Compound & Space group & Case & Theory & Remark & Density of states within about 0.4 eV of the Fermi level [states/eV per atom] \\
\hline
U2Ru2Sn & P4/mbm, #127 & - & GGA-PBEsol & - & 1.981 \\
LaFeAl4 & Pmma, #51 & Pb_Al defect (next to 6 Al, 2 Fe and 4 La), 1 out of 16 & r2SCAN meta-GGA & - & 0.472 \\
HfSnTe4 & P3m1, #156 & - & rVV10 & - & 0.377 \\
AuCuIn2Sn4 & P3m1, #156 & neutral Cu_Sn defect (next to 3 Au and 3 In), supercell size: 32 atoms & HSEsol & - & 0.402 \\
BaLaRu2Ge2 & P4mm & neutral Ru-on-Ge antisite (site 1 of 2), 24-atom cell & GGA-PBEsol & doubtful: the average over energy may be far from the value at the Fermi level itself, and can even change the other way & 0.738 \\
MgGa & Cmcm, #63 & Pb_Mg defect, 1 out of 12 & SCAN & - & 0.302 \\
Y2Ga3Al3 & R-3m, #166 & - & HSE06 hybrid DFT & - & 0.296 \\
MoPd2Ge3 & Pmc21 & neutral Mo-on-Pd antisite (5-fold site), 24-atom cell & GGA-PBEsol & - & 0.421 \\